{"compound": "FePt2", "space_group": "I41/amd", "method": "r²SCAN", "log moment slope with log volume": 0.51, "hydrostatic bulk modulus [GPa]": 234}
{"compound": "Hf₂RhIn", "space_group": "P4/mmm", "method": "r²SCAN", "log moment slope with log volume": 2.71, "hydrostatic bulk modulus [GPa]": 129}
{"compound": "NiIrAsO₆", "space_group": "P3̄1c", "method": "r²SCAN+U", "log moment slope with log volume": 0.33, "hydrostatic bulk modulus [GPa]": 153}
{"compound": "V₂Co₃Zn₂", "space_group": "R3̄m", "method": "r²SCAN", "log moment slope with log volume": 0.74, "hydrostatic bulk modulus [GPa]": 164}
{"compound": "NaMn3Cl8", "space_group": "C2/m", "method": "r²SCAN+U+rVV10", "log moment slope with log volume": 0.07, "hydrostatic bulk modulus [GPa]": 17.8}
{"compound": "LaGeTeO₆", "space_group": "P312", "method": "r²SCAN", "log moment slope with log volume": 0.15, "hydrostatic bulk modulus [GPa]": 138}
{"compound": "Mn₂RuSi", "space_group": "F4̄3m", "method": "r²SCAN", "log moment slope with log volume": 1.49, "hydrostatic bulk modulus [GPa]": 149}
{"compound": "HfFeSi", "space_group": "P6̄2m", "method": "r²SCAN", "log moment slope with log volume": 2.06, "hydrostatic bulk modulus [GPa]": 156}
{"compound": "Ba2LaCrO6", "space_group": "C2/m", "method": "r²SCAN+U", "log moment slope with log volume": 0.71, "hydrostatic bulk modulus [GPa]": 133}
{"compound": "TaWO6", "space_group": "Fm-3m", "method": "r²SCAN", "log moment slope with log volume": 0.58, "hydrostatic bulk modulus [GPa]": 228}
{"compound": "CrMnRuGe", "space_group": "F4̄3m", "method": "r²SCAN", "log moment slope with log volume": 1.10, "hydrostatic bulk modulus [GPa]": 163}
{"compound": "Sc6Co5Rh", "space_group": "Cmmm", "method": "r²SCAN", "log moment slope with log volume": 1.92, "hydrostatic bulk modulus [GPa]": 106}
{"compound": "VPtGe", "space_group": "P2₁/m", "method": "r²SCAN", "log moment slope with log volume": 2.54, "hydrostatic bulk modulus [GPa]": 167}
{"compound": "Ba₄NS", "space_group": "C2/m", "method": "r²SCAN+rVV10", "log moment slope with log volume": -1.41, "hydrostatic bulk modulus [GPa]": 18.7}
{"compound": "FePtO₄", "space_group": "I4₁md", "method": "r²SCAN+U", "log moment slope with log volume": 0.26, "hydrostatic bulk modulus [GPa]": 214}
{"compound": "Ce₂AgO₂Se₂", "space_group": "P4̄m2", "method": "r²SCAN", "log moment slope with log volume": 0.61, "hydrostatic bulk modulus [GPa]": 77.4}
{"compound": "Ni₆ZnGe", "space_group": "P6̄m2", "method": "r²SCAN", "log moment slope with log volume": 2.10, "hydrostatic bulk modulus [GPa]": 200}
{"compound": "VFe₂Zn", "space_group": "P4/mmm", "method": "r²SCAN", "log moment slope with log volume": 1.45, "hydrostatic bulk modulus [GPa]": 131}
{"compound": "MoPt₉In₂", "space_group": "P4/mmm", "method": "r²SCAN", "log moment slope with log volume": 1.28, "hydrostatic bulk modulus [GPa]": 234}
{"compound": "YNi₂RhB", "space_group": "P4/mmm", "method": "r²SCAN", "log moment slope with log volume": 5.40, "hydrostatic bulk modulus [GPa]": 170}
{"compound": "Mo₅Cr", "space_group": "Cmmm", "method": "r²SCAN", "log moment slope with log volume": 8.57, "hydrostatic bulk modulus [GPa]": 243}
{"compound": "Sc₅Ag₃", "space_group": "P4/mmm", "method": "r²SCAN", "log moment slope with log volume": -0.47, "hydrostatic bulk modulus [GPa]": 75.5}
{"compound": "Mg₂ZrSn", "space_group": "P4/mmm", "method": "r²SCAN", "log moment slope with log volume": 8.66, "hydrostatic bulk modulus [GPa]": 72.7}
{"compound": "L10 NiPd", "space_group": "P4/mmm", "method": "r²SCAN", "log moment slope with log volume": 0.48, "hydrostatic bulk modulus [GPa]": 192}
{"compound": "Zr6FeCo", "space_group": "Amm2", "method": "r²SCAN", "log moment slope with log volume": 2.75, "hydrostatic bulk modulus [GPa]": 101}
{"compound": "FePd₆Ga", "space_group": "P4/mmm", "method": "r²SCAN", "log moment slope with log volume": 0.34, "hydrostatic bulk modulus [GPa]": 180}
{"compound": "V₆Ge₂P", "space_group": "P6̄2m", "method": "r²SCAN", "log moment slope with log volume": 6.60, "hydrostatic bulk modulus [GPa]": 121}
{"compound": "Zr₃Co₄Ga₂", "space_group": "C2/m", "method": "r²SCAN", "log moment slope with log volume": 4.66, "hydrostatic bulk modulus [GPa]": 124}
{"compound": "Mn2Al", "space_group": "I4/mmm", "method": "r²SCAN", "log moment slope with log volume": 1.18, "hydrostatic bulk modulus [GPa]": 87.2}
{"compound": "La3RuSn", "space_group": "Pm", "method": "r²SCAN", "log moment slope with log volume": 2.63, "hydrostatic bulk modulus [GPa]": 50.9}
{"compound": "Sr₄CaMn₂O₆S₂", "space_group": "P4̄m2", "method": "r²SCAN", "log moment slope with log volume": 0.11, "hydrostatic bulk modulus [GPa]": 88.6}
{"compound": "FeAuTe₄", "space_group": "C2/m", "method": "r²SCAN+rVV10", "log moment slope with log volume": 0.69, "hydrostatic bulk modulus [GPa]": 48.2}